DFT results

| compound | system | theory | remark | result |
|---|---|---|---|---|
| hydroxylated α-cristobalite SiO$_2$(101) with 4.9 single silanols per nm² | reaction O-SiMe3* + Sn(NMe2)4 → O-Sn(NMe2)3* + SiMe3(NMe2) (inhibitor's displacement; following O-H* + SiMe3(NMe2) → O-SiMe3* + HNMe2; the grafted Si is bonded to one O of the surface), A = 1.63 nm² per surface cell | r²SCAN+rVV10 | - | Bader charge of the reacting O atom at the transition state -1.59 e; Bader charge of the reacting Si atom at the transition state 2.96 e; Bader charge of the reacting Sn atom at the transition state 2.13 e; Bader charge of the reacting N atom at the transition state -1.37 e |
| bare Cu(111) surface | reaction [C5HF6O2]* + Ru(tmm)(CO)3 → [C5HF6O2]Ru(tmm)(CO)2* + CO (Ru(tmm)(CO)3 = tricarbonyl(trimethylenemethane)ruthenium) at a full inhibitor layer of hexafluoroacetylacetone (enol) (bound by Hhfac → C5HO2F6* + ½ H2; 2.7 per nm²), A = 1.48 nm² per cell | r²SCAN+rVV10 | an unconfirmed saddle | Bader charge of the reacting O atom at the transition state -1.15 e; Bader charge of the reacting Ru atom at the transition state 0.91 e; Bader charge of the reacting C atom at the transition state 1.16 e |
| a-Al$_2$O$_3$ with a surface OH coverage of 7.2 per nm² | reaction O-[C3H9Si]* + AlMe2(OiPr) → O-AlMe(OiPr)* + [C3H9Si]Me (AlMe2(OiPr) = isopropoxodimethylaluminium) at a full inhibitor layer of (dimethylamino)trimethylsilane (bound by SiMe3(NMe2) + H* → SiC3H9* + C2H7N; 2.7 per nm²), A = 1.11 nm² per cell | r²SCAN+rVV10 | one patch of a glass that a learned potential made; the slab has a lower form | Bader charge of the reacting O atom at the transition state -1.72 e; Bader charge of the reacting Si atom at the transition state 2.95 e; Bader charge of the reacting Al atom at the transition state 2.50 e; Bader charge of the reacting C atom at the transition state -0.77 e |
| a-HfO$_2$ with a surface OH coverage of 6.7 per nm² | reaction Hf(NEtMe)4 → HfC12H32N4(H)* (in which the surface's O-H bond parts, with what it took from the surface in brackets; Hf(NEtMe)4 = tetrakis(ethylmethylamido)hafnium) at a full inhibitor layer of butylphosphonic acid (bound by BuPO3H2 + OH* → PC4H10O3* + H2O; 3.3 per nm²), A = 1.19 nm² per cell | r²SCAN+rVV10 | an unconfirmed saddle; one patch of a glass that a learned potential made | Bader charge of the reacting O atom at the transition state -1.29 e; Bader charge of the reacting H atom at the transition state 0.55 e; Bader charge of the reacting Hf atom at the transition state 2.40 e; Bader charge of the reacting N atom at the transition state -1.19 e |
| amorphous WO3 with 4.1 OH per nm² (a model of tungsten's native oxide) | reaction O-[C3H9Si]* + MoCl5 → O-MoCl4* + [C3H9Si]Cl at a full inhibitor layer of (dimethylamino)trimethylsilane (bound by SiMe3(NMe2) + H* → SiC3H9* + C2H7N; 2.7 per nm²), 1.46 nm² cell | r²SCAN+rVV10 | a surface atom is drawn up, over an unknown barrier; an unconfirmed saddle; one patch of a glass that a learned potential made | Bader charge of the reacting O atom at the transition state -1.22 e; Bader charge of the reacting Si atom at the transition state 2.88 e; Bader charge of the reacting Mo atom at the transition state 2.21 e; Bader charge of the reacting Cl atom at the transition state -0.54 e |
| β-Si$_3$N$_4$(0001) with 6.0 OH/nm² and 6.0 NH/nm² | reaction O-[C4H12NSi]* + HfCl4 → O-HfCl3* + [C4H12NSi]Cl at a full inhibitor layer of bis(dimethylamino)dimethylsilane (bound by SiMe2(NMe2)2 + H* → SiC4H12N* + C2H7N; 2.0 per nm²), less one molecule per cell,, A = 1.50 nm² per cell | r²SCAN+rVV10 | the slab has a lower form | Bader charge of the reacting O atom at the transition state -1.54 e; Bader charge of the reacting Si atom at the transition state 2.85 e; Bader charge of the reacting Hf atom at the transition state 2.55 e; Bader charge of the reacting Cl atom at the transition state -0.64 e |
| bare amorphous InGaZnO4 | etch step *GaF2 + HF(g) → *GaF2-F + H (on 1 O) (HF splitting its H-F bond; once the site has reacted with 2 HF), 1.16 nm² cell | r²SCAN+rVV10 | one patch of a glass that a learned potential made | Bader charge of the reacting O atom at the transition state -1.30 e; Bader charge of the reacting Ga atom at the transition state 2.02 e; Bader charge of the reacting F atom at the transition state -0.76 e; Bader charge of the reacting H atom at the transition state 0.67 e |
| amorphous TiO2 with 4.1 OH per nm², carrying the product of O-H* + Ru(tmm)(CO)3 → O-Ru(CO)3(tmm·H)* | reaction Ru(CO)3(tmm·H)* + H2 → RuH(CO)3(tmm·H)* + H* (with that H on an atom that held the fragment, and then RuC7H8O3 leaves to the gas), 1.46 nm² cell | r²SCAN+rVV10 | one patch of a glass that a learned potential made | Bader charge of the reacting O atom at the transition state -1.02 e; Bader charge of the reacting Ru atom at the transition state 0.99 e |
| (110) surface of tungsten carrying 0.9 O per nm² on the terrace | etch step *WO2 + *O → WO3(g) (the W is an adatom, and takes O from the terrace), surface area of 1.13 nm² per cell | r²SCAN+rVV10 | - | Bader charge of the reacting O atom at the transition state -1.16 e |